Computed values

## amorphous In-Ga-Zn oxide (In:Ga:Zn = 4:1:1), O atom (bonded to 3 In and 1 Zn; 3.44 Å from the defect) at interstitial H (charge -1; as a hydroxyl; nearest metals In at 2.6 Å, In at 2.7 Å, In at 2.7 Å, In at 3.0 Å and In at 3.1 Å)
LAK on r²SCAN geometries results
remark: such values missed their lab check; a learned potential made the glass; it may ionize in a larger cell; metals trap two of the electrons, and in HSE06 such forms are almost never as stable as charge +1; the sign means little, as η is near 1
quadrupole coupling C_Q of ¹⁷O: -1.65 MHz

## amorphous In-Ga oxide (In:Ga = 1:1), O atom (bonded to 2 In and 1 Ga at 1.86 to 2.11 Å), defect-free, quenched sample 8
LAK on r²SCAN geometries results
remark: such values missed their lab check; a learned potential made the glass
quadrupole coupling C_Q of ¹⁷O: 4.48 MHz

## amorphous oxide with a metal composition of In:Ga:Zn = 2:1:2, O atom (bonded to 2 In and 2 Zn; 3.29 Å from the defect) at an O vacancy holding two H (charge +2; as one H on metal and a hydroxyl; the missing O was bonded to 2 In and 1 Zn; nearest metals In at 1.8 Å, Zn at 2.5 Å, Zn at 2.7 Å, In at 2.8 Å and Zn at 3.2 Å)
LAK on r²SCAN geometries results
remark: such values missed their lab check; a learned potential made the glass; the structure isn't a minimum in HSE06; includes a lasting rearrangement of the glass; the sign means little, as η is near 1
quadrupole coupling C_Q of ¹⁷O: 2.66 MHz

## amorphous In-Ga-Zn oxide (In:Ga:Zn = 1:2:1), O atom (bonded to 1 In, 1 Ga and 1 Zn; 2.95 Å from the defect) at interstitial H (charge -1; as a hydroxyl; nearest metals Zn at 2.5 Å, Ga at 2.5 Å, Ga at 2.6 Å, Zn at 2.9 Å and Ga at 3.1 Å)
r2SCAN meta-GGA results
remark: such values missed their lab check; a learned potential made the glass; it may ionize in a larger cell; metals trap two of the electrons, and in HSE06 such forms are almost never as stable as charge +1; includes a lasting rearrangement of the glass
quadrupole coupling C_Q of ¹⁷O: -5.45 MHz
field-gradient asymmetry η: 0.78

## amorphous In-Zn-O with In:Zn = 1:2, O atom (bonded to 4 Zn at 1.92 to 2.20 Å), melt-quench model no. 3, without defects
r²SCAN with semicore states results
remark: such values missed their lab check; a learned potential made the glass
quadrupole coupling C_Q of ¹⁷O: 2.16 MHz

## amorphous Ga-Zn oxide (Ga:Zn = 1:5), O atom (bonded to 2 Ga and 1 Zn at 1.84 to 1.94 Å), defect-free, quenched sample 7
r²SCAN with semicore states results
remark: such values missed their lab check; a learned potential made the glass
quadrupole coupling C_Q of ¹⁷O: 5.45 MHz

## amorphous oxide with a metal composition of In:Ga:Zn = 1:4:1, O atom (bonded to 1 In, 2 Ga and 1 Zn; to 1 In and 2 Ga without the defect; 2.96 Å from the defect) at an O vacancy holding one H (charge +1; as H on metal; the missing O was bonded to 2 Ga and 1 Zn; nearest metals Zn at 1.6 Å, Ga at 1.7 Å, Ga at 3.1 Å, Ga at 3.1 Å and Ga at 3.3 Å)
LAK on r²SCAN geometries results
remark: such values missed their lab check; a learned potential made the glass
quadrupole coupling C_Q of ¹⁷O: 4.34 MHz

## amorphous oxide with a metal composition of In:Ga:Zn = 3:2:1, O atom (bonded to 2 In and 1 Ga; 2.62 Å from the defect) at interstitial H (charge -1; as H on metal; nearest metals In at 1.9 Å, In at 1.9 Å, Zn at 2.3 Å, In at 2.7 Å and Ga at 3.3 Å)
HSE06 on r²SCAN geometries results
remark: such values missed their lab check; a learned potential made the glass; usually not the lowest form at this charge
quadrupole coupling C_Q of ¹⁷O: 4.50 MHz

## amorphous In-Zn-O with In:Zn = 1:5, O atom (bonded to 1 In and 3 Zn; 2.84 Å from the defect) at interstitial H (charge -1; as a hydroxyl; nearest metals Zn at 2.3 Å, Zn at 2.3 Å, Zn at 2.6 Å, In at 2.6 Å and In at 2.6 Å)
LAK on r²SCAN geometries results
remark: such values missed their lab check; a learned potential made the glass; metals trap two of the electrons, and in HSE06 such forms are almost never as stable as charge +1
quadrupole coupling C_Q of ¹⁷O: -2.73 MHz

## amorphous oxide with a metal composition of In:Ga:Zn = 2:1:3, O atom (bonded to 2 Ga and 1 Zn at 1.82 to 2.09 Å), melt-quench model no. 7, without defects
LAK on r²SCAN geometries results
remark: such values missed their lab check; a learned potential made the glass
quadrupole coupling C_Q of ¹⁷O: 5.11 MHz

## amorphous In-Ga-Zn oxide (In:Ga:Zn = 3:1:1), O atom (bonded to 4 In at 2.12 to 2.25 Å), defect-free, quenched sample 8
LAK on r²SCAN geometries results
remark: such values missed their lab check; a learned potential made the glass; the sign means little, as η is near 1
quadrupole coupling C_Q of ¹⁷O: -3.10 MHz

## amorphous phase of InGaZnO₄ (3 K/ps quench), O atom (bonded to 1 In, 1 Ga and 2 Zn; 3.27 Å from the defect) at an O vacancy (charge 0; the missing O was bonded to 2 In and 1 Ga; nearest metals In at 1.4 Å, In at 2.3 Å, Ga at 2.4 Å, In at 3.1 Å and Zn at 3.2 Å)
r2SCAN meta-GGA results
remark: such values missed their lab check; a learned potential made the glass
quadrupole coupling C_Q of ¹⁷O: 3.07 MHz
field-gradient asymmetry η: 0.41

## amorphous oxide with a metal composition of In:Ga:Zn = 2:3:1, O atom (bonded to 1 In, 1 Ga and 1 Zn; 3.62 Å from the defect) at an O vacancy holding one H (charge -1; as H on metal; the missing O was bonded to 1 In, 2 Ga and 1 Zn; nearest metals Zn at 1.6 Å, Ga at 2.0 Å, Ga at 2.1 Å, In at 2.5 Å and Ga at 2.9 Å)
r2SCAN meta-GGA results
remark: such values missed their lab check; a learned potential made the glass; it may ionize in a larger cell; metals trap two of the electrons, and in HSE06 such forms are almost never as stable as charge +1
quadrupole coupling C_Q of ¹⁷O: 4.01 MHz
field-gradient asymmetry η: 0.21

## amorphous Ga-Zn-O with Ga:Zn = 1:2, O atom (bonded to 1 Ga and 3 Zn at 1.86 to 2.19 Å), melt-quench model no. 7, without defects
LAK on r²SCAN geometries results
remark: such values missed their lab check; a learned potential made the glass; the sign means little, as η is near 1
quadrupole coupling C_Q of ¹⁷O: 3.02 MHz

## amorphous Ga-Zn-O with Ga:Zn = 2:1, O atom (bonded to 3 Ga at 1.84 to 1.98 Å), melt-quench model no. 3, without defects
r²SCAN with semicore states results
remark: such values missed their lab check; a learned potential made the glass; the sign means little, as η is near 1
quadrupole coupling C_Q of ¹⁷O: -4.14 MHz

## amorphous Ga-Zn-O with Ga:Zn = 1:1, O atom (bonded to 1 Ga and 3 Zn; 2.77 Å from the defect) at interstitial H (charge +1; as a hydroxyl; nearest metals Zn at 2.3 Å, Ga at 2.3 Å, Zn at 2.4 Å, Ga at 2.6 Å and Ga at 2.6 Å)
r2SCAN meta-GGA results
remark: such values missed their lab check; a learned potential made the glass
quadrupole coupling C_Q of ¹⁷O: -3.34 MHz
field-gradient asymmetry η: 0.13

## amorphous In-Ga-O with In:Ga = 1:5, O atom (bonded to 1 In and 2 Ga; 2.89 Å from the defect) at an O vacancy holding two H (charge 0; as two H on metals; the missing O was bonded to 3 Ga; nearest metals Ga at 1.9 Å, Ga at 2.0 Å, Ga at 2.1 Å, Ga at 3.7 Å and Ga at 3.9 Å)
LAK on r²SCAN geometries results
remark: such values missed their lab check; a learned potential made the glass
quadrupole coupling C_Q of ¹⁷O: 6.66 MHz

## amorphous In-Ga-O with In:Ga = 2:1, O atom (bonded to 3 In and 1 Ga; 2.90 Å from the defect) at an O vacancy holding one H (charge +1; as H on metal; the missing O was bonded to 2 In and 1 Ga; nearest metals Ga at 1.9 Å, In at 2.1 Å, In at 2.7 Å, In at 3.3 Å and In at 3.5 Å)
HSE06 on r²SCAN geometries results
remark: such values missed their lab check; a learned potential made the glass; the sign means little, as η is near 1
quadrupole coupling C_Q of ¹⁷O: -1.38 MHz

## amorphous In-Zn oxide (In:Zn = 2:1), O atom (bonded to 2 In and 1 Zn; 3.69 Å from the defect) at an O vacancy holding one H (charge +1; as H on metal; the missing O was bonded to 2 In and 2 Zn; nearest metals Zn at 2.2 Å, Zn at 2.3 Å, In at 2.3 Å, In at 2.6 Å and In at 3.0 Å)
LAK on r²SCAN geometries results
remark: such values missed their lab check; a learned potential made the glass
quadrupole coupling C_Q of ¹⁷O: 4.33 MHz

## amorphous Ga-Zn oxide (Ga:Zn = 5:1), O atom (bonded to 3 Ga at 1.86 to 1.91 Å), defect-free, quenched sample 4
LAK on r²SCAN geometries results
remark: such values missed their lab check; a learned potential made the glass
quadrupole coupling C_Q of ¹⁷O: 5.13 MHz

## amorphous In-Ga oxide (In:Ga = 1:2), O atom (bonded to 1 In and 2 Ga at 1.86 to 2.13 Å), defect-free, quenched sample 3
r²SCAN with semicore states results
remark: such values missed their lab check; a learned potential made the glass
quadrupole coupling C_Q of ¹⁷O: 2.18 MHz

## amorphous In-Ga-Zn oxide (In:Ga:Zn = 10:1:1), O atom (bonded to 3 In and 1 Zn at 1.90 to 2.37 Å), defect-free, quenched sample 6
r²SCAN with semicore states results
remark: such values missed their lab check; a learned potential made the glass
quadrupole coupling C_Q of ¹⁷O: -2.10 MHz

## amorphous In-Zn oxide (In:Zn = 5:1), O atom (bonded to 3 In; 2.88 Å from the defect) at interstitial H (charge -1; as a hydroxyl; nearest metals In at 2.7 Å, In at 2.7 Å, In at 2.9 Å, In at 3.3 Å and In at 3.3 Å)
LAK on r²SCAN geometries results
remark: such values missed their lab check; a learned potential made the glass; metals trap two of the electrons, and in HSE06 such forms are almost never as stable as charge +1; includes a lasting rearrangement of the glass
quadrupole coupling C_Q of ¹⁷O: 3.14 MHz

## amorphous In-Ga-O with In:Ga = 3:1, O atom (bonded to 3 In; to 4 In without the defect; 3.06 Å from the defect) at interstitial H (charge -1; as a hydroxyl; nearest metals In at 2.6 Å, In at 2.6 Å, In at 2.7 Å, In at 2.7 Å and In at 3.1 Å)
LAK on r²SCAN geometries results
remark: such values missed their lab check; a learned potential made the glass; metals trap two of the electrons, and in HSE06 such forms are almost never as stable as charge +1; includes a lasting rearrangement of the glass
quadrupole coupling C_Q of ¹⁷O: 4.83 MHz